First-principles data

Formula	Symmetry	Case	Theory	Net spin moment of the cell [μB]	Largest spin moment on one atom [μB]
YInSe3	R3c	neutral Y vacancy, 30-atom cell	DFT (PBEsol)	1	0.184